Simulation summary

We ran DFT-HSE06 on polar orthorhombic (Pca21) HfO2 with 6.25% Ce on the cation sites, the dopants filling adjacent cation planes in turn, normal to the b axis (supercell of Hf30Ce2O64, σij = 0 for all components) (remark: not checked against measurements) and found that its lattice constant a is 5.265 Å, its lattice constant b is 5.060 Å and its lattice constant c is 5.086 Å.